Compound  Space group  Case  measured  Theory  Remark  Result
silicon(IV) oxide  C2/m  -  SiO2 (alpha quartz, P3121): formation enthalpy -910.94 kJ/mol  LDA  doubtful: it includes the strain energy of another functional's geometry  formation energy from the elements -3.09 eV/atom
RuCo2Ni3Al6  Pmm2  neutral Ru-on-Co antisite (next to 8 Al, 3 Co and 3 Ni), 24-atom cell  -  vdW-DF2  doubtful  net spin magnetisation per cell 0.146 μB; largest on-site spin moment 0.096 μB
calcium mercury zinc sulfide (Ca2Hg2Zn3S7)  Cm  -  -  HSE06  -  crystallographic density Dx 4.375 g/cm3; mean nearest-neighbour distance 2.428 Å; a 29.82 Å; lattice constant b 4.084 Å; lattice constant c 5.729 Å; ∠(a, c) of the conventional cell 101.1 degrees
YAlGeO5  Pbam  Zn substituting for Al, 1 in 4  -  r²SCAN-L  -  calculated widest DOS gap near the Fermi level EF 3.329 eV; calculated gap between the highest occupied and lowest unoccupied levels 0.000 eV
GeBi2Te4  R-3m  Au_{Ge}, 1 in every 4 substituted  -  revTPSS  doubtful: it includes the strain energy of another functional's geometry  ΔE_sub 0.96 eV
SrVCoP2  I-4m2  Ni substituting for Co, 1 in 5  -  PBEsol  -  ΔE_sub -0.19 eV
beryllium zinc telluride (BeZnTe2)  Cm  (010) slab, 8.2 Å thick layer  -  r²SCAN  -  CBM depth below vacuum 3.17 eV
YCu2BiO2Se2  P4mm  La_{Y}, 1 in every 4 substituted  -  HSE06  -  calculated widest DOS gap near the Fermi level EF 1.333 eV; calculated gap between the highest occupied and lowest unoccupied levels 1.333 eV